Simulation summary

DFT (LDA) run on molybdenum disulphide, nanosheet finished: electron affinity = 4.36 eV
GFN1-xTB (tight binding) run on ordered W0.5Mo0.5SeS in P-6m2, 2/2 superlattice finished: elastic stiffness coefficient c33 = 78.31 GPa, elastic stiffness coefficient c44 = 9.31 GPa, maximum zone-centre vibrational frequency of the computational cell = 436.2 cm-1, Poisson's ratio (Voigt–Reuss–Hill average) = 0.267
DFT (LDA) run on NiSn in P63/mmc finished: electronic density of states near the Fermi level (within about 0.4 eV) = 0.515 states/eV per atom
PET-OMat-S (machine-learned potential) run on ordered Sn0.5Ge0.5O2 in Cmmm, 1/1 superlattice finished: volume per atom = 11.2 A^3/atom
GLLB-SC run on MoSeTe, nanosheet finished: calculated Eg = 1.96 eV
DFT-PBEsol run on A-type scandia finished: hole conductivity effective mass (directional harmonic mean) = 0.791 m₀
rSCAN run on A15 GaNb3 in Pm-3n finished: electronic density of states near the Fermi level (within about 0.4 eV) = 1.229 states/eV per atom
r2SCAN+D3(BJ) run on SnZnTe2, sheet, two layers, turned 180°, Te over Te (remark: doubtful) finished: electron affinity = 5.55 eV
DFT-HSE06 run on GeSb2Se4, nanosheet finished: calculated Eg = 0.41 eV
DFT-r2SCAN run on ordered GaSb0.75P0.25 in P-43m finished: enthalpy of formation = -0.25 eV atom⁻¹
DFT-PBE run on ordered Zr0.5Ti0.5N in P4/mmm, 1/1 superlattice finished: volume per atom = 11.0 A^3/atom
rVV10 run on SnSb2Te4, sheet, two layers, parallel, Te over Sb finished: electron affinity = 4.50 eV
PBE+D3(BJ) run on cadmium(II) iodide, nanosheet, two monolayers in the same orientation, iodine above cadmium finished: calculated Eg^dir = 2.420 eV
PBE+D3 run on Sb2SeTe2, sheet, two layers, turned 180°, Te over Se (remark: doubtful) finished: electron affinity = 4.95 eV
DFT-PBEsol run on molybdenum ditelluride, nanosheet, 180°-twisted bilayer with Te in the hollow position finished: calculated Eg^dir = 1.106 eV
DFT-PBE run on K2CdPbPSb in Pm, 1 + 1 superlattice finished: volume per atom = 36.1 A^3/atom